Simulation summary

According to v2-sregTM, BaHfSb2 (R-3m, No. 166) (using the BaHfAs2 cell parameters) has a density of states within about 0.2 eV of the Fermi level of 0.219 states/eV per atom and a mean Fermi velocity of 6.784 10⁵ m/s.
At the PBEsol level, InGa3Sb4 (Pm, No. 6) shows a volume of 30.0 Å³ per atom.
At the HISS level, Sn4PbS2Se3 (Imm2, No. 44) (at 3 GPa) shows a volume of 25.1 Å³ per atom.
At the HSE06 level, CsRbAs2H2 (Cm, No. 8) shows a volume of 28.9 Å³ per atom.
At the r²SCAN+D3(BJ) level, Be8SeO7 (P3m1, No. 156) shows a hole mass (harmonic mean over directions) of 0.777 m_e.
At the rVV10 level, FrScTe2 (P6_3/mmc, No. 194) shows a formation energy of -1.20 eV per atom.
According to r2SCAN, LaGa2 (P6/mmm, No. 191) has a computed band gap of 0.00 eV. Measurements on it find a band gap of 0 eV (a metal, no gap).
At the PET-OMAD-S (machine-learned potential) level, Ga5PAsSb3 (R3m, No. 160) ((10-10)-plane biaxial strain: +0.8%) shows a lowest optical phonon at the zone centre (negative if imaginary) of 33.66 cm⁻¹.
According to r2SCAN, Cs2La2ZnCdS6 (Amm2) has a lowest optical phonon at the zone centre (negative if imaginary) of 33.67 cm⁻¹, a mean electronic relative permittivity of 4.313 and a long-wavelength refractive index (mean over directions) of 2.077.
At the HISS level, YSc3C2Se2 (P3m1, No. 156) (remark: doubtful) shows a computed band gap of 0.46 eV.
At the HSE06 level, YCrF6 (R-3) (-1.5% biaxial strain in the (0001) plane) (remark: doubtful: two programs disagree under PBEsol) shows a lattice constant c of 14.21 Å and a strain normal to the (0001) plane of 0.684 %.
According to rVV10, MgZn2Cl6 (C2/m, No. 12) has a bulk modulus of 27 GPa.
At the r²SCAN+D3(BJ) level, NbS2 (Cm, No. 8) shows a lattice constant a of 5.771 Å, a lattice constant b of 3.332 Å, a lattice constant c of 6.366 Å, a density of 4.470 g/cm³, a mean distance to the nearest neighbour of 2.472 Å and a mean distance from Nb to its 6 nearest neighbours of 2.472 Å. When NbS2 (phase not stated) is measured, the density is 4.4 g/cm³.
According to rVV10, VSeCl (C2/m, No. 12) has a density of 4.488 g/cm³, a mean distance to the nearest neighbour of 2.462 Å, a lattice constant b of 3.319 Å, a lattice constant c of 5.884 Å and a mean distance from the Se site to its 3 nearest neighbours of 2.455 Å.
According to PBEsol, La2GaTe (Cmcm, No. 63) has an elastic Debye temperature of 221.0 K.
At the PBEsol level, InGaAl2N4 (R-3m) (+2% biaxial strain in the (0001) plane, other dimensions held) shows an energy relative to the unstrained cell of 13.48 meV/atom and a mean in-plane stress, positive in tension of 10.86 GPa.
According to r2SCAN, Mn7Pd (Im-3m, No. 229) has a density of 6.549 g/cm³, a mean distance to the nearest neighbour of 2.724 Å, a lattice constant a of 6.291 Å and a mean distance from the Mn site to its 8 nearest neighbours of 2.724 Å.
At the HSE06 level, Hg2Be2SSe3 (P3m1) (on the lattice of Cd2Be2SSe3) shows a computed band gap of 1.01 eV.
According to DD-r²SCANH, MgCd2PClI2 (Pm, No. 6) (using the MgCd2AsClI2 cell parameters) has a computed band gap of 3.23 eV.
At the PBEsol level, SnSi13 (R3m, No. 160) shows a bulk modulus of 87 GPa.
According to PBEsol, LaO2 (Immm, No. 71) (remark: without LO-TO splitting) has a highest zone-center phonon of 885 cm⁻¹.
At the evGW@r²SCAN level, LaYO3 (P-3m1, No. 164) (at 2.5 GPa) shows a computed smallest direct gap of 6.195 eV.
According to HSE06, B4P2NSb (P-4m2, No. 115) (remark: doubtful) has a computed smallest direct gap of 0.309 eV.
At the r2SCAN level, Cd3SSe2 (Cmc21) (remark: without LO-TO splitting) shows a highest zone-center phonon of 273 cm⁻¹.